gas-phase abstraction Ru(EtCp)2 + CH3 → Ru(cyclo[C(CH2CH2)CHCHCHCH])(EtCp) + CH4 | PBE0-D3(BJ)//ωB97X-D3(BJ) (remark: the same calculation in ωB97M-V missed its lab check on activation energies) | ΔH‡ (298 K, doublet path, vs. separated reactants) 39.7 kJ/mol
BBB adsorbed on Mo(321) | RPBE//rev-vdW-DF2 (remark: the same calculation in rev-vdW-DF2 missed its lab check) | E$_{f}$ (vs. BH$_{3}$(g), H$_{2}$(g)) -4.09 eV
CCHCHC(ads) → CHCHC(ads) + C(ads) on Ru(0001) | r2SCAN+rVV10//rev-vdW-DF2 (remark: not checked against measurements) | reaction energy relative to isolated adsorbed species, without coadsorbate interactions 0.14 eV
amorphous In-Ga-Zn oxide (In:Ga:Zn = 3:1:2), O atom (bonded to 2 In and 2 Zn at 1.98 to 2.26 Å), defect-free, quenched sample 7 | LAK on r2SCAN geometries (remark: such values missed their lab check; a learned potential made the glass) | NQCC C_Q for ¹⁷O 2.04 MHz
bare (110) face of NiAl, O atom (bonded to C, and to Al of the surface; accepting an H bond from O) of intact adsorbed hexafluoroacetylacetone (enol), coverage 1.08 per nm² | PBEsol ΔSCF on r2SCAN+rVV10 geometries (remark: its lab check passed, but had no case like this) | O 1s core-level binding energy relative to E$_{F}$ (calibrated against one experimental peak) 531.32 eV
amorphous InGaZnO$_{4}$ cooled from the melt at 270 K/ps, Zn atom (bonded to 4 O at 1.94 to 2.08 Å), defect-free, quenched sample 2 | r2SCAN with semicore states (remark: such values missed their lab check; a learned potential made the glass) | C_Q (e²qQ/h) of ⁶⁷Zn -18.7 MHz
N_O-H complex near the amorphous Al$_{2}$O$_{3}$/bixbyite In$_{2}$O$_{3}$(001) interface, 0.1 Å into the bixbyite In2O3 from interface 1 | HISS (remark: one site in one model; shallow levels aren't counted; the passivant doesn't stay bonded at the defect; includes a wider rearrangement of the stack) | stable charge state with the Fermi level at the valence band maximum of bixbyite In$_{2}$O$_{3}$ 4 e | energetically favored defect charge for a Fermi energy at the bottom of the bixbyite In$_{2}$O$_{3}$ conduction band 0.00 e
(10-10) face of beta-Si$_{3}$N$_{4}$ carrying 4.5 NH$_{2}$ and 4.5 NH groups per square nanometer, etch step (*N)3Si(NH2) + HF(g) → (*N)3SiF + NH3(g) (HF replacing NH2), 1.32 nm² cell | r2SCAN+rVV10 (remark: the saddle covers only a later part of the step; so low a frequency is only rough) | lower bound on the magnitude of the TS imaginary frequency 114 cm-1
single Mg adatom on freestanding single-layer h-BN with an B-centred tetravacancy (central B and its three neighbours removed) | r2SCAN+rVV10 (remark: this method missed its lab check) | E$_{ads}$ at the most favorable site, referenced to the isolated atom, positive for binding 0.24 eV | transition-state energy for penetration relative to the free atom 0.25 eV | adsorption energy at the most stable site relative to bulk Mg, negative if more stable than the bulk 1.57 eV | energy relative to bulk Mg at the transition state for passing through 2.06 eV | energy at the global minimum site vs. adatom on the pristine sheet -0.10 eV | ΔE$_{TS}$ for passing through the sheet (ref. adatom on pristine sheet) 0.39 eV
antipolar orthorhombic (Pbca) ZrO2 with Sn on 6.25% of the cation sites, stress-free, one quasi-random Zr30Sn2O64 cell | PBEsol (remark: not checked against measurements) | ΔE relative to the polar Pca2_1 phase -9.9 meV per formula unit
the reaction AlCpI2* → AlCpI* + I* on Al/Sc-terminated Al3Sc(111) | harmonic transition-state theory on rev-vdW-DF2 (remark: this method missed its lab check on barriers) | log10 k$_{f}$(200 °C) in s⁻¹ 11.5 | log10 k$_{f}$(300 °C) in s⁻¹ 11.7 | log10 k$_{f}$(400 °C) in s⁻¹ 11.8 | log₁₀(k_−1/s⁻¹), reverse step, per site with θ = 1 for each reacting adsorbate, T = 300 °C 10.3 | log10 γ at 300 °C, γ = reaction probability per gas-surface collision 0.0
tetragonal Rh$_{2}$MoO$_{6}$ (space group P4$_{2}$/mnm), r2SCAN structure | r2SCAN + spin-orbit coupling (remark: it has a gap, or nearly one, in some functional, so may be no metal) | v$_{F}$ (Fermi-surface average) 1.67 ×10⁵ m/s
the reactant complex of the gas-phase abstraction SiH3N(CH3)2 + Cl → SiH3N(CH2)(CH3) + HCl, doublet | ωB97X-D3(BJ) | S − S(separated reactants) at 298 K and 1 bar -121.0 J/(mol K) | additional inter-reactant N–Cl bond distance 2.39 Å | Mayer bond order (MBO) of the additional N–Cl bond linking the reactants 0.41 | additional inter-reactant Si–Cl bond distance 2.95 Å | Mayer bond order (MBO) of the additional Si–Cl bond linking the reactants 0.14 | total Hirshfeld charge of the reactant 1 fragment 0.26 e
reaction SiHFClBr(g) + e⁻ → SiHFBr(g) + Cl⁻(g) | r2SCAN-D4//ωB97X-D3(BJ) (remark: not checked against measurements) | minimum energy thermochemically required for the reaction at 0 K 1.14 eV
Be_W substitutional defect in amorphous W$_{2}$N, mean over sites | PBEsol on r2SCAN geometries (remark: not checked against measurements; a learned potential made the glass; some hops end in hardly any well; sites were chosen for an easy hop of the host's atom) | jump barrier into an adjacent tungsten vacancy 0.90 eV
H/Si$_{0.5}$Ge$_{0.5}$(100)-(2×1) (two H per dimer, one on each atom), reaction Ge-H* + SiH4 → Ge-SiH3* + H2, 1.22 nm² cell, gas at 10 Pa | transition-state theory on rev-vdW-DF2//r2SCAN+rVV10 (remark: this method missed its lab check on sticking probabilities; one random arrangement of the alloy) | Arrhenius activation energy of the reaction from the adsorbed state at 250 °C 1.79 eV | common logarithm of the forward reaction rate coefficient (per second, from the adsorbed state) at 250 °C -5.3 | log10 of the rate constant of the reverse reaction in s⁻¹ at 250 °C -9.3 | lg of the reactive collision probability at the surface at 250 °C -18.1
[Au(H$_{2}$O)$_{4}$]^3+ + C$_{3}$H$_{3}$N$_{2}$^- <=> [Au(C$_{3}$H$_{4}$N$_{2}$)(OH)(H$_{2}$O)$_{2}$]^2+ + H$_{2}$O (aqueous), ligand, in any protonation state: pyrazole | r2SCAN-D4/SMD//B3LYP-D4 with no outer waters (remark: the same calculation in ωB97M-V/SMD missed its lab check; the method's mean absolute error on like measurements is 8.8 log units) | lg K for complex formation at 25 °C 53.4
α-quartz SiO$_{2}$ (space group P3$_{2}$21), Zr–vacancy defect pair (Zr$_\text{Si}$–v$_\text{Si}$), charge -1, spin 1/2, about C1 symmetry, nucleus: Zr with 6 O at 1.96 to 2.42 Å, part of the defect, 2.42 Å from the atom with the most spin | DD-PBE0 on HSE06 geometries (remark: the isotropic part is numerically unsure by about 3 MHz; the isotropic part lacks core polarization) | ⁹¹Zr isotropic hyperfine coupling constant 4.22 MHz
subsurface interstitial H under the Al-terminated γ-TiAl(110) surface, indices of the four-atom cell, 1.5 H atoms/nm², most stable site 2.15 to 4.3 Å deep | rev-vdW-DF2 | largest atomic displacement in the host lattice 0.11 Å | elastic energy of the host crystal 0.09 eV
SiH$_{2}$CH$_{2}$CHCH$_{2}$* → CH$_{2}$CHCH$_{2}$* + SiH$_{2}$* on Ni-terminated δ-Ni$_{2}$Si(100) (b < a < c) | harmonic transition-state theory on rev-vdW-DF2 (remark: this method missed its lab check on barriers) | log10 k$_{f}$(200 °C) in s⁻¹ 1.8 | log10 k$_{f}$(300 °C) in s⁻¹ 3.8 | log10 k$_{f}$(400 °C) in s⁻¹ 5.3 | log₁₀(k_−1/s⁻¹), reverse step, per site with θ = 1 for each reacting adsorbate, T = 300 °C 6.4
CuAl (space group C2/m), (111) surface, outer planes as cut: Cu/Al/Al/Cu2 at depths of 0.0/0.7/0.8/1.1 Å, axes: 12.1 × 4.1 × 6.9 Å | RPBE//rev-vdW-DF2 (remark: not checked against measurements) | E$_{vac}$ − E$_{F}$ 4.26 eV
monoclinic ZrO$_{2}$ (space group P2$_{1}$/c), N at the O position (N$_\text{O}$), charge +2, spin 1/2, on the O site with 3 Zr at a mean 2.09 Å, about C1 symmetry, nucleus: N with 1 O at 1.38 Å and 2 Zr at 2.15 to 2.26 Å, part of the defect and with the most spin | r2SCAN on HSE06 geometries | ¹⁴N nuclear quadrupole coupling constant -6.84 MHz | net spin within the atom's Voronoi cell 0.759 electrons
hexagonal Pd$_{2}$Si (space group P-62m), N bound to the Si vacancy, the lowest of the inequivalent Si sites, N next to 1 Si and 3 Pd, host Si displaced off the lattice sites | RPBE on rescaled r2SCAN geometries (remark: not checked against measurements; the whole cell distorts, so it may depend much on the cell's size) | binding energy of interstitial nitrogen to the vacancy excluding ZPE (positive for attraction) 0.44 eV | E$_{b}$(N–vacancy) for interstitial N (positive = bound, incl. r²SCAN ZPE) 0.43 eV
gaseous 2,2,2-trifluoroethanol (CF3CH2OH), O atom (bonded to H and C), isolated molecule | r2SCAN ΔSCF on r2SCAN+rVV10 geometries | O 1s binding energy (referenced to the vacuum level, calibrated to one measured line) 539.88 eV | ΔBE(O 1s) vs. gas-phase H$_{2}$O (reference O bonded to 2 H) -0.02 eV | O 1s XPS shift due to initial-state effects, relative to O with 2 bonded H neighbors in H$_{2}$O vapor 0.80 eV | screening contribution to the O 1s binding energy shift with respect to O bound to 2 H atoms in gaseous H$_{2}$O -0.82 eV